First-principles data

compound; symmetry; system; method; remark; result
loss of one O atom from adsorbed MoOF4 to the Mo(110) surface, leaving MoF4* and O*, at a CH3 precoverage of 7.1 per nm²; -; 1.12 nm² cell; optB88-vdW//rev-vdW-DF2; "the same calculation in rev-vdW-DF2 missed its lab check on clean surfaces' barriers; the layer rearranges into a higher form than its reference, and a lower one may exist; any barrier to entering the layer is left out"; transition-state energy relative to the gas-phase reactant -1.56 eV
activated complex in the gas-phase protolytic reaction between W(NH2)F5 and NH3 that yields W(NH2)2F4 and HF; -; singlet path; ωB97X-V; -; "bond-breaking W···F distance 2.69 Å; Mayer bond order for the W-F bond being cleaved 0.20; bond-breaking H···N distance 1.54 Å; Mayer bond order for the H-N bond being cleaved 0.21; d(W–N) of the forming bond 2.07 Å; forming-bond W-N Mayer BO 0.94"
Nb2N; P-31m; V migration by the interstitial mechanism; r2SCAN meta-GGA; not checked against measurements; "in-plane migration barrier, (001) plane 0.49 eV; upper-bound activation energy for migration in three dimensions 0.63 eV; solution energy at the highest saddle point, relative to bulk V 6.15 eV; energy cost of the true interstitial over the most stable form, where it replaces a host atom on its site 0.05 eV; diffusion barrier between interstitial sites, excluding paths that rest on a host atom's site 0.45 eV"
the aqueous equilibrium [V(H2O)6]³⁺ + C3H2O4²⁻ ⇌ [V(C3H2O4)(H2O)4]⁺ + 2 H2O; -; ligand, in any protonation state: malonate; PBE0-D3(BJ)/SMD//B3LYP-D4 with no outer waters; "the same calculation in ωB97M-V/SMD missed its lab check; the method's mean absolute error on like measurements is 10.0 log units"; log K for binding at 25 °C 27.0
clean MgO(100); -; one impact of a neutral 25 eV H atom, incident along the normal, aimed at a point 0.1 Å from the highest Mg atom, on a line that passes 0.10 Å from Mg at the top and 0.09 Å from O 2.1 Å below the top, slab at 0 K, depths below the host's highest atom, negative above it; r2SCAN molecular dynamics; "the pseudopotentials make the closest collision's repulsion too high; one trajectory, not a mean"; "kinetic energy (KE) of the substrate atoms at a simulation time of 5.6 fs 3.15 eV; kinetic energy (KE) of the substrate atoms at a simulation time of 6.6 fs 3.41 eV; kinetic energy (KE) of the substrate atoms at a simulation time of 7.6 fs 3.32 eV; kinetic energy (KE) of the substrate atoms at a simulation time of 8.5 fs 3.20 eV; kinetic energy (KE) of the substrate atoms at a simulation time of 9.5 fs 3.03 eV; kinetic energy (KE) of the substrate atoms at a simulation time of 51 fs 1.81 eV"
diamond cubic Si; Fd-3m; interstitial Ta, charge +2, 3 unpaired electrons, no free-carrier scattering, 1e20 defects/cm³; HSE06 (partly with r2SCAN force constants) + T-matrix and Boltzmann transport; "the same calculation in r2SCAN missed its lab check on dopants that give free carriers; leaves out scattering by the defect's spin or reorientation"; "κ_ph at room temperature for a 20 nm phonon-boundary scattering length 11.1 W/(m K); κ_ph at room temperature for a 100 nm phonon-boundary scattering length 18.3 W/(m K); κ_ph at room temperature for a 1000 nm phonon-boundary scattering length 25.5 W/(m K)"
a-In–Ga–Zn–O with cation ratio In:Ga:Zn = 1:1:4; -; "Zn atom (bonded to 4 O; 3.35 Å from the defect) at an O vacancy with one H 2.1 Å away (charge -1; as H on metal; the missing O was bonded to 1 Ga and 2 Zn; the metals nearest to the vacant site are Ga at 1.5 Å, Zn at 1.6 Å, Zn at 1.9 Å, Ga at 3.3 Å and Zn at 3.4 Å)"; r2SCAN meta-GGA; "such values missed their lab check; a learned potential made the glass; it may ionize in a larger cell; metals trap two of the electrons, and in HSE06 such forms are almost never as stable as charge +1"; "⁶⁷Zn NMR quadrupolar coupling parameter C_Q -15.8 MHz; EFG tensor asymmetry 0.88"
2H-moly disulfide; P63/mmc; complex of a P dopant on a S site and a Mo-site vacancy, 2H polytype, at the measured lattice, charge -3, atom: Mo with 5 S at 2.36 to 2.42 Å and 1 P at 2.47 Å, 2.5 Å from the defect; HSE06 ΔSCF on r2SCAN geometries; "such values missed their lab check, which had only other elements; an unsure alignment"; binding-energy shift of the Mo 3d photoemission peak from its position in the defect-free material -1.99 eV